Within PBE, TaWSe2S2 [P-6m2] (2 + 2 superlattice) (remark: doubtful: it includes the strain energy of another functional's geometry) is found to have a ΔHf of -0.83 eV per atom.